DFT results

Cu2HfSe3 in P2_1/m by PET-OMat-S+D3(BJ) (machine-learned potential) -> mean atomic volume 20.3 Å^3/atom
C54 TiSi2 in Fddd, substitutional erbium on the titanium site, site fraction 1/12 by GGA-PBEsol -> substitutional energy 2.02 eV
Y6RuI10 in P-1, neutral yttrium-site vacancy (site 2 of 3), 34-atom supercell by HSE06 -> computed largest eigenvalue gap in the neighborhood of the Fermi level 0.810 eV, computed E_gap (HOMO-LUMO) 0.651 eV, cell spin magnetic moment 3 μ_B, largest on-site spin moment 0.251 μ_B
Co2AgAl4 in R3m, substitutional iron on the cobalt site (3-fold site), site fraction 1/8 by GGA-PBEsol -> cell parameter a 2.781 Å, cell parameter along the c axis 43.80 Å, average of the 3 shortest interatomic distances from the doping site 2.489 Å, relative change in volume per atom 0.326 %
Ba2SrCr2O8 in R3m, neutral chromium-site vacancy (site 1 of 2), 26-atom cell, μi = μi(pure element) by GGA-PBEsol -> formation energy E_f 11.10 eV
Cd3ZnTe2Se2 in C2 by Stillinger-Weber (force field) -> speed of sound (shear waves, polycrystal) 2.111 km s⁻¹, Debye temperature ΘD from the average sound velocity 227.3 K
Ir3CoSi2 in Pmc21 by r²SCAN -> total magnetic moment per atom 0.20 μB/atom
orthorhombic NiGe in Pnma, (010) surface, 3.4 Å film by SevenNet-l3i5 (machine-learned potential) -> surface energy γ 0.76 J/m²
RbLiCl2 in P4/nmm, (100) surface, 9.4 Å film by GGA-PBEsol -> surface energy γ 0.20 J/m²
SrZn in Pnma, neutral carbon at an interstitial site, 32-atom supercell by GGA-PBEsol -> mean density of states in a window of roughly ±0.4 eV centred on EF 0.814 states/eV per atom
Al2SnTe in I-42d by MS2 (remark: doubtful: it includes the strain energy of another functional's geometry) -> formation energy -0.15 eV atom⁻¹
Mg2Cd2ZnTe5 in I-4m2, neutral tellurium-site vacancy (next to 4 Cd), 50-atom supercell by GGA-PBEsol -> computed largest eigenvalue gap in the neighborhood of the Fermi level 1.476 eV, computed E_gap (HOMO-LUMO) 1.476 eV